DFT results

r2SCAN meta-GGA run on ordered Mg0.8Zn0.2S0.2Te0.2Se0.6 [P1, no. 1] finished: V/N = 26.0 A^3/atom
DFT (PBEsol) run on V2AgO6 [P-1, no. 2] finished: V/N = 13.4 A^3/atom
PET-MAD-S 1.6 (machine-learned potential) run on ordered RbNa0.5Li0.5CuAs [Pm, no. 6] finished: V/N = 26.5 A^3/atom
DFT (PBEsol) run on Na3LuAs2 [C2/m, no. 12] finished: V/N = 21.5 A^3/atom
DFT (PBEsol) run on AgCuAl3 [I4mm, no. 107] finished: V/N = 15.0 A^3/atom
r2SCAN+D3(BJ)-ATM run on Ca4ZrPd5 [P4/mmm] finished: V/N = 20.7 A^3/atom
r2SCAN+rVV10 run on WTe3 [P2_1/m, no. 11] finished: V/N = 25.8 A^3/atom
DFT (PBEsol) run on ordered Mn2CoSi0.75Ge0.25 [P-43m, no. 215] finished: V/N = 10.8 A^3/atom
WC run on K3YCl6 [R-3, no. 148] finished: V/N = 31.9 A^3/atom
DFT (PBEsol) run on PbHgS2 [P3m1, no. 156] finished: V/N = 26.0 A^3/atom
r2SCAN meta-GGA run on Mg2NbPd3 [P4/mmm] finished: V/N = 15.7 A^3/atom
DFT (PBEsol) run on HgCoS2 [R-3m, no. 166] finished: V/N = 17.7 A^3/atom